[GGA-PBEsol] monoclinic CuZr2N2Se2 (space group P2/m): shear modulus = 42 GPa, Young's modulus (Y) = 111 GPa
[r2SCAN+U] monoclinic Li4Mn11O24 (space group C2/m): shear modulus = 50 GPa, Young's modulus (Y) = 123 GPa
[r²SCAN] monoclinic K11La13N2S23 (space group Pm): shear modulus = 26 GPa, Young's modulus (Y) = 66 GPa
[r²SCAN] Cs2PbTiO4 (space group R-3m): shear modulus = 12 GPa, Young's modulus (Y) = 31 GPa
[GGA-PBEsol] C49-TiSi2: shear modulus = 116 GPa, Young's modulus (Y) = 273 GPa [observed: TiSi2 (C49, Cmcm): Young's modulus 142 GPa (film, wafer curvature); TiSi2 (Fddd): shear modulus 115 GPa]
[r²SCAN] tetragonal ZnH2 (space group I-42d): shear modulus = 14 GPa, Young's modulus (Y) = 31 GPa
[r²SCAN] monoclinic Si2SeS3 (space group C2): shear modulus = 13 GPa, Young's modulus (Y) = 31 GPa
[r²SCAN] orthorhombic Mg4Zn3O7 (space group Cmmm): shear modulus = 107 GPa, Young's modulus (Y) = 267 GPa
[r2SCAN+rVV10] hexagonal La3MgAlS7 (space group P63): shear modulus = 33 GPa, Young's modulus (Y) = 83 GPa
[r2SCAN+rVV10] rhombohedral SnGeTe2 (space group R3m): shear modulus = 24 GPa, Young's modulus (Y) = 58 GPa
[r²SCAN] orthorhombic KNb2O5 (space group Cmmm): shear modulus = 103 GPa, Young's modulus (Y) = 264 GPa
[r²SCAN] cubic PtGe2 (space group Fm-3m): shear modulus = 12 GPa, Young's modulus (Y) = 34 GPa
[r²SCAN] rhombohedral CsZr3CoAs2S2 (space group R-3m): shear modulus = 48 GPa, Young's modulus (Y) = 122 GPa
[r²SCAN] orthorhombic CrSnF7 (space group C2221): shear modulus = 37 GPa, Young's modulus (Y) = 91 GPa
[r²SCAN] orthorhombic Ni2GeSb (space group Pmma): shear modulus = 55 GPa, Young's modulus (Y) = 147 GPa
[r²SCAN] tetragonal ZrNi4P2 (space group P42/mnm): shear modulus = 90 GPa, Young's modulus (Y) = 236 GPa
[r²SCAN] tetragonal PdSe (space group P42/m): shear modulus = 25 GPa, Young's modulus (Y) = 69 GPa
[r²SCAN] orthorhombic Ta2NbC3 (space group Immm): shear modulus = 227 GPa, Young's modulus (Y) = 555 GPa
[r2SCAN+rVV10] triclinic GdAg12Cd5GaSn5Te12Se12 (space group P1): shear modulus = 13 GPa, Young's modulus (Y) = 35 GPa
[r²SCAN] triclinic NaV6O15 (space group P-1): shear modulus = 45 GPa, Young's modulus (Y) = 115 GPa
[r²SCAN] tetragonal Hf3Nb2Sb3 (space group P4/nmm): shear modulus = 36 GPa, Young's modulus (Y) = 98 GPa
[r²SCAN] monoclinic Ag7Hg(AsO4)(SO4)Te2 (space group P21): shear modulus = 18 GPa, Young's modulus (Y) = 48 GPa
[r2SCAN+rVV10] rhombohedral Tl7Pb15Bi5O (space group R3m): shear modulus = 6 GPa, Young's modulus (Y) = 18 GPa
[r²SCAN] tetragonal Fe3CoAl4 (space group P4/mmm): shear modulus = 99 GPa, Young's modulus (Y) = 243 GPa
[r2SCAN+rVV10] rhombohedral UB6O12 (space group R-3): shear modulus = 24 GPa, Young's modulus (Y) = 63 GPa
[r2SCAN+rVV10] orthorhombic BaMgSe2 (space group Pnma): shear modulus = 20 GPa, Young's modulus (Y) = 52 GPa
[GGA-PBEsol] LiZr2Nb2Ge2O (space group P4/nmm): shear modulus = 38 GPa, Young's modulus (Y) = 103 GPa
[r2SCAN+rVV10] monoclinic Ag12Cd6Sn4MoSiTe12Se12 (space group C2): shear modulus = 12 GPa, Young's modulus (Y) = 33 GPa
[r2SCAN+rVV10] monoclinic Se5S (space group C2): shear modulus = 11 GPa, Young's modulus (Y) = 27 GPa
[r²SCAN] rhombohedral Sc3Mo8N16 (space group R-3m): shear modulus = 168 GPa, Young's modulus (Y) = 423 GPa
[r2SCAN+rVV10] tetragonal Zr5Ag2Sb (space group I4/mcm): shear modulus = 31 GPa, Young's modulus (Y) = 84 GPa
[r²SCAN] CsCl-type PdIn: shear modulus = 35.1 GPa, Young's modulus (Y) = 96.8 GPa